Formula; System; Theory; Remark; Result
PO(a) → O(a) + P(a) dissociation step on the Al-terminated Al3Ta(110) facet; -; r2SCAN+rVV10//rev-vdW-DF2; not checked against measurements; ΔE of reaction with adsorbates at infinite separation -1.56 eV
reaction SiH3SiH* → SiH3* + SiH* on Si-terminated PtSi(011) (axes b < a < c); -; RPBE//rev-vdW-DF2; not checked against measurements; ΔE of reaction with adsorbates at infinite separation -0.52 eV
hydroxylated m-ZrO2(-111) with 4.5 bridging OH/nm²; "reaction O-H* + MoCl5 → O-MoCl4* + HCl at a full inhibitor layer of acetylacetone (enol) (bound by Hacac + OH* → C5H7O2* + H2O; 3.0 per nm²), 1.33 nm² cell"; r2SCAN+rVV10; not checked against measurements; ΔE, separated reactants → separated products 0.08 eV
H-precovered Al0.25Ga0.75N(0001), reaction site excepted; reaction CH3* + H* → CH4(g) (recombinative desorption) at two neighbouring top atoms (Ga-CH3 and Ga-H), H on three top atoms in four, 1.04 nm² cell; ωB97M-V//r2SCAN+rVV10; "not checked against measurements; one random arrangement of the alloy"; "ΔE_rxn (separated products) 2.43 eV; reaction energy to the adsorbed products, before desorption 2.09 eV; product desorption energy 0.34 eV"
reaction C2H4* → 2 CH2* on Si-terminated MnP-type RhSi(011) (axes b < a < c); -; r2SCAN+rVV10//rev-vdW-DF2; not checked against measurements; ΔE of reaction with adsorbates at infinite separation 0.45 eV
loss of one H atom from adsorbed CH3CH2CH2CH2 to the Rh(211) surface, leaving CH3CH2CHCH2* and H*; -; r2SCAN+rVV10//rev-vdW-DF2; "not checked against measurements; the slab's lower magnetic state isn't used"; ΔE of reaction with adsorbates at infinite separation -0.63 eV
bare Mo(110) surface; "reaction C4H10N* → C4H9N + H* at a full inhibitor layer of butylamine (bound by BuNH2 → C4H10N* + ½ H2; 5.9 per nm²), 1.54 nm² cell"; r2SCAN+rVV10; this method missed its lab check on layers' densities and losses; "energy of reaction to the adsorbed products -0.30 eV; reaction energy with products at infinite separation 1.94 eV; by-product desorption energy 2.24 eV"
bare Cu(111) surface; "reaction Ru(tmm)(CO)3 → Ru(tmm)(CO)2* + CO* (Ru(tmm)(CO)3 = tricarbonyl(trimethylenemethane)ruthenium) at a full inhibitor layer of pyridine (bound by pyridine → C5H4N* + ½ H2; 4.7 per nm²), less one molecule per cell,, 1.48 nm² cell"; rev-vdW-DF2//r2SCAN+rVV10; "not checked against measurements; the inhibitors move aside, over an unknown barrier"; energy of the adsorbed products relative to the separated reactants 1.34 eV
amorphous Al2O3 surface bearing 7.2 OH groups per nm²; "reaction [C2H3O2]* + MoF6 → F* + [C2H3O2]MoF5* at a full inhibitor layer of acetic acid (bound by AcOH + OH* → C2H3O2* + H2O; 5.4 per nm²), less one molecule per cell,, 1.11 nm² cell"; rev-vdW-DF2//r2SCAN+rVV10; "not checked against measurements; one patch of a glass that a learned potential made; the reference layer relaxed to a lower form; the slab has a lower form"; energy of the adsorbed products relative to the separated reactants 0.20 eV
reaction Zn(C2H5)* + H* → Zn* + C2H6* on Ru(0001) precovered with 11.8 O per nm²; 1.02 nm² cell; RPBE//rev-vdW-DF2; this method puts whole depositions too far uphill; ΔE of reaction with adsorbates at infinite separation 0.13 eV
Si(100)-(2×1):H, one H per surface dimer atom; reaction Si-H* + B2H6 → Si-B2H5* + H2 (ligand exchange on a hydrogen-ended surface), 1.18 nm² cell; HSE06-D3(BJ)//r2SCAN+rVV10; "not checked against measurements; other bonds change too"; "energy of reaction between isolated reactants and isolated products -0.06 eV; energy of the adsorbed products relative to the separated reactants, before desorption -0.12 eV; product desorption energy 0.06 eV"
(110)-oriented germanium in which every top surface atom carries one H atom; etch step (*Ge)(*GeH)2GeH + H(g) → (*GeH)2GeH2 + *Ge• (H• breaking the Ge-Ge back bond), 1.36 nm² cell; HSE06-D3(BJ)//r2SCAN+rVV10 with a ωB97M-V cluster correction; not checked against measurements; reaction energy from separated reactants to product -1.02 eV
SiH3N(CH3)2* dissociation to SiH2N(CH3)2* + H* on Ni-terminated δ-Ni2Si(100) (cell axes ordered b < a < c); -; optB88-vdW//rev-vdW-DF2; not checked against measurements; ΔE of reaction with adsorbates at infinite separation -0.29 eV
reaction Ir(C2H4)2(acac)* → Ir(C2H4)(acac)* + C2H4* on Ir(211); acac: acetylacetonate; optB88-vdW//rev-vdW-DF2; this method puts whole depositions too far uphill; ΔE of reaction with adsorbates at infinite separation -2.33 eV
the reaction SiI2CH3* → SiICH3* + I* on Si-terminated tetragonal MoSi2(112); -; rev-vdW-DF2; not checked against measurements; ΔE of reaction with adsorbates at infinite separation -0.41 eV
reaction N(CH3)2* + N2H4* → HN(CH3)2* + NH2NH* on N-terminated ε-TaN(10-11); -; RPBE//rev-vdW-DF2; not checked against measurements; ΔE of reaction with adsorbates at infinite separation -0.54 eV